## Sr<sub>2</sub>FeAlO<sub>6</sub> [P4/mmm], Zn atom occupying an Al lattice site (Zn<sub>Al</sub>), 1 in 4
r²SCAN results
remark: doubtful
average DOS within approximately ±0.4 eV of the Fermi level: 0.314 states/eV per atom
spin polarisation of the electronic states near the Fermi level: -48.76 %
net spin magnetization integrated over the cell: 17.03 μB

## TaWS<sub>4</sub> [R3m]
rVV10 results
average DOS within approximately ±0.4 eV of the Fermi level: 0.358 states/eV per atom

## TiPtAg [P2/m]
r²SCAN results
average DOS within approximately ±0.4 eV of the Fermi level: 0.781 states/eV per atom
spin polarisation of the electronic states near the Fermi level: 33.74 %
largest local magnetic moment (spin contribution): 0.825 μB

## Mg3Y4Ir [P4/mmm], neutral Ir vacancy, 32-atom cell
PBEsol results
average DOS within approximately ±0.4 eV of the Fermi level: 0.904 states/eV per atom